DFT results

| Compound | Functional | Energy change on moving from the terrace to the foot of the step [eV] |
|---|---|---|
| isolated Fe adatom at the A-type step (square microfacet) of Ru(0001) | PBEsol | -1.014 |
| isolated Sn adatom at the A-type step (square microfacet) of Zn(0001) | r2SCAN+rVV10 | -0.976 |